Calculated properties

Formula; Case; Theory; Average Te–O bond distance for coordinated carboxy groups [Å]; Mean Te=O distance [Å]; Average Te–O distance to the hydroxo ligands [Å]; Number of hydrogen bonds accepted from the solute by outer-shell water molecules; Hydrogen-bond number N_HB (donor: outer waters, acceptor: solute)
[TeO(C3H3O4)2(OH)3]- (solvent: water); "octahedral, singlet, ligand bound by 2 carboxyl O, protonated at carboxyl O ×2; ligand, in any protonation state: malonate"; B3LYP-D4/C-PCM with 12 explicit outer waters; 2.115; 1.856; 1.955; 2; 8